Q: What does LDA give for monoclinic SnPbGe2Se4 (space group Pm) (+2.25% (001) biaxial strain) (remark: doubtful)?
A: The electron band mass is 0.27 m_e.